Computed values

- CO2 (P42/mnm): r2SCAN+rVV10 enthalpy of formation -1.38 eV/atom
- Ca3Mo2O7 (Cc), (100) surface, ending in O over Ca, from the bulk band edges: HSE electron affinity 1.29 eV
- diiron silicide (Fe<sub>2</sub>Si) (P-3m1), (10-10) slab, outermost layer FeSi, subsurface 2 Fe: r²SCAN sphere-integrated magnetic moment of the topmost iron atoms 2.86 Bohr magnetons
- Ag<sub>2</sub>ScInO<sub>4</sub> (P-3m1), point defect V<sub>In</sub>: r2SCAN with HSE06 band edges (remark: further charges may be stable) zero-phonon line (ZPL) for electron capture at q = -2 0.88 eV, lattice reorganization energy λ (e⁻ capture, initial q = -2) 0.46 eV, average phonon energy ⟨ħω⟩ for electron trapping at a defect of charge -2 46 meV, lower limit of the Huang-Rhys parameter for electron capture at q = -2 9.8, classical NMP barrier (e⁻ capture, initial charge state -2) 0.10 eV, photoluminescence peak energy for radiative recombination of a conduction-band electron with the defect in charge state -2 0.42 eV
- MnCo3Ga2 (Cmmm), (001) surface, ending in half a plane of Co over MnGa2: r²SCAN surface energy per unit area 2.18 J/m^2
- KCuZrS<sub>3</sub> (Cmcm), point defect Mg<sub>Cu</sub>, in the growth that favours it most: r2SCAN with HSE06 band edges ΔE<sub>f</sub>(q = +1) with the Fermi energy at the VBM -0.51 eV, ΔE<sub>f</sub>(q = 0) with the Fermi energy at the VBM 0.96 eV
- InGaZnO4 (P2/m), Ga on Zn's site next to Sn on Ga's site, an ordered alloy: HSE (remark: shallow levels aren't counted) only stable charge state 2 e
- ordered Si<sub>0.5</sub>Ge<sub>0.5</sub>, interstitial Li (Li<sub>i</sub>) diffusion, ordered zinc-blende, +1 charge state: HSE ΔE<sub>m</sub> for three-dimensional migration 0.56 eV
- stannite Cu<sub>2</sub>HgSiTe<sub>4</sub>, point defect La<sub>Hg</sub>, in the growth that favours it most: r2SCAN+rVV10 with HSE06 band edges ΔE<sub>f</sub>(q = +1) with the Fermi energy at the VBM 1.49 eV, ΔE<sub>f</sub>(q = 0) with the Fermi energy at the VBM 2.32 eV, ΔE<sub>f</sub>(q = -1) with the Fermi energy at the VBM 3.65 eV
- thorium nitride fluoride (ThNF) (R-3m), point defect C<sub>N</sub>: r2SCAN with HSE06 band edges emission linewidth at 300 K for electron capture by the 0 charge state 0.46 eV
- TiGe<sub>2</sub>O<sub>6</sub> (C2/c), substitutional vanadium on the Ti site: r2SCAN with HSE06 band edges (0/+1) CTL above the VBM 2.69 eV, (0/+1) CTL below the CBM 2.44 eV, (-1/0) CTL above the VBM 3.65 eV, (-1/0) CTL below the CBM 1.48 eV
- Y<sub>3</sub>IrO<sub>6</sub> (R-3), point defect O<sub>i</sub>: DD-RSH-CAM (remark: further charges may be stable) (-1/0) CTL above the VBM 1.54 eV, (-1/0) CTL below the CBM 3.74 eV, (-2/-1) CTL above the VBM 1.68 eV, (-2/-1) CTL below the CBM 3.60 eV
- half-Heusler ThPtSn, (100) slab, outermost layer Pt, subsurface ThSn and, on the other side, outermost layer ThSn, subsurface Pt: r²SCAN mean E<sub>surf</sub> 1.36 J/m^2, mean surface stress (f<sub>xx</sub> + f<sub>yy</sub>)/2 (tension positive) 0.4 N/m
- ullmannite-type IrSbSe, point defect V<sub>Sb</sub>, in the growth that favours it most: r2SCAN with HSE06 band edges (remark: further charges may be stable) defect formation enthalpy with the Fermi energy at midgap 3.67 eV
- HfO2 (Pca21), interstitial H: HSE (-1/+1) CTL above the VBM 4.06 eV, (-1/+1) CTL below the CBM 2.03 eV
- silver pyrotungstate (Ag<sub>2</sub>W<sub>2</sub>O<sub>7</sub>) (P-1), point defect V<sub>Ag</sub>, site 2i at 0.22 0.83 0.54: r2SCAN with HSE06 band edges (remark: further charges may be stable) (-1/0) CTL above the VBM 0.55 eV, (-1/0) CTL below the CBM 2.31 eV
- Au3NbTe4 (P-43m), Dy substitutional on Au: HSE (remark: 4f levels left out) (+1/+2) CTL above the VBM 0.22 eV, (+1/+2) CTL below the CBM 1.36 eV, (0/+1) CTL above the VBM 0.82 eV, (0/+1) CTL below the CBM 0.76 eV
- NiCu2Zn (P4/mmm), neutral Cu vacancy, Cu-rich: r²SCAN formation energy E<sub>f</sub> 1.17 eV
- α-manganous sulfate, (110) slab, outermost layer O, subsurface S and 2 O, from the bulk band edges: r2SCAN+U electron affinity 4.48 eV
- indium sesquiselenide (In<sub>2</sub>Se<sub>3</sub>) (Cc), point defect N<sub>Se</sub>, site 4a at 0.14 0.27 0.9, in the growth that favours it most: r2SCAN+rVV10 with HSE06 band edges (remark: further charges may be stable) ΔE<sub>f</sub>(q = +1) with the Fermi energy at the VBM 3.48 eV, ΔE<sub>f</sub>(q = 0) with the Fermi energy at the VBM 3.12 eV, ΔE<sub>f</sub>(q = -1) with the Fermi energy at the VBM 3.50 eV
- KCuNpS3 (Cmcm), (010) surface, ending in K over 2 S, from the bulk band edges: r²SCAN ionisation energy 3.08 eV
- Ca<sub>2</sub>Ge<sub>7</sub>O<sub>16</sub> (P-4b2), point defect Sb<sub>Ge</sub>, site 8i at 0.07 0.19 0.49: HSE (-1/+1) CTL above the VBM 3.82 eV, (-1/+1) CTL below the CBM 1.28 eV
- Ag2CdGeTeSe3 (Cm), Ge vacancy: HSE (remark: further charges may be stable) (+1/+2) CTL above the VBM 0.46 eV, (+1/+2) CTL below the CBM 0.24 eV
- Sr2YRuO6 (P21/c), (010) surface, ending in O over O and Sr, from the bulk band edges: HSE ionisation energy 6.56 eV